When the (001) surface of In2 La1 Pd1 (Cmcm) (14.9 Å slab) is calculated with mBEEF, the electronic density of states near the Fermi level (within about 0.2 eV) is 0.567 states/eV per atom.
We ran DFT-PBEsol on the (10-10) surface of Bi2 Ga1 Hf6 (P-62m) (19.7 Å slab) and found that its electronic density of states near the Fermi level (within about 0.2 eV) is 0.733 states/eV per atom.
When a (11-20) slab of Ir1 Rh1 Si2 Zn4 (thickness of about 8 Å, with substitution of the outermost Ir by Ru) is calculated with HISS, the electronic density of states near the Fermi level (within about 0.2 eV) is 0.407 states/eV per atom.
When the (010) surface of PtPdIn (C2/m) (4.1 Å film) is calculated with DFT-HSE06 (remark: doubtful), the electronic density of states near the Fermi level (within about 0.2 eV) is 0.473 states/eV per atom.